Calculated properties

[r2SCAN] a-InGaZnO4 cooled at a rate of 3 × 10¹² K/s, Zn atom (bonded to 5 O; 2.61 Å from the defect) at interstitial H (charge -1; as a hydroxyl; nearest metals Zn at 2.5 Å, Zn at 2.6 Å, Ga at 2.7 Å, Zn at 2.8 Å and Ga at 3.2 Å) (remark: not checked against measurements; a learned potential made the glass; metals trap two of the electrons, and in HSE06 such forms are almost never as stable as charge +1; includes a lasting rearrangement of the glass; without the cell's charged background, about 0.2 eV higher per unit of positive charge; with the core hole its sign may differ): Zn 1s binding energy shift in the initial-state approximation, relative to the Zn mean in the pristine film = -0.21 eV, initial-state contribution to the Zn 1s binding energy shift, referenced to the same atom with no defect present = -0.30 eV
[r2SCAN] amorphous oxide with a metal composition of In:Ga:Zn = 1:1:4, Zn atom (neighbours O at 1.92, 1.96 and 1.98 Å; H at 1.74 Å; nearest metal Zn at 2.80 Å; 1.74 Å from the defect) at an O vacancy holding one H (charge +1; as H on metal; the missing O was bonded to 4 Zn; nearest metals Zn at 2.0 Å, Zn at 2.0 Å, Zn at 2.0 Å, Zn at 3.0 Å and Zn at 3.4 Å) (remark: not checked against measurements; a learned potential made the glass; without the cell's charged background, about 0.2 eV higher per unit of positive charge; with the core hole its sign may differ): Zn 1s binding energy shift in the initial-state approximation, relative to the Zn mean in the pristine film = 0.72 eV, initial-state contribution to the Zn 1s binding energy shift, referenced to the same atom with no defect present = 0.80 eV